Computed values

At the DD-r²SCAN level, S on O's site next to interstitial H in monoclinic HfO2 (space group P21/c) (on the O site with 3 Hf neighbours at a mean 2.08 Å, net spin 1 μB at charge +2 and 0 μB at charge +1) (remark: it has rearranged away from the named sites; one charge is never the lowest (negative U); such values missed their lab check) shows a full width at half maximum of the emission band at 0 K for electron capture at charge +2 of 0.63 eV.

According to DFT-HSE06, C_Si–P_Si in 4H-silicon carbide (Si(k) and Si(k) sites, total magnetization 1 μ_B (q = 0) and 0 μ_B (q = -1)) (remark: one charge is never the lowest (negative U); such values missed their lab check) has a free-to-bound emission linewidth at 0 K (hole capture in charge state -1) of 0.61 eV.

At the DD-r²SCAN level, Ptᵢ in corundum (alumina) (spin-polarized, total moment 1 μB at charge state -1 and 0 μB at charge state -2, not the lowest-energy structure but a metastable one at charge state -2) (remark: one charge is never the lowest (negative U); such values missed their lab check) shows a full width at half maximum of the emission band at 0 K for electron capture at charge -1 of 0.56 eV and a free-to-bound emission linewidth at 0 K (hole capture in charge state -2) of 0.59 eV.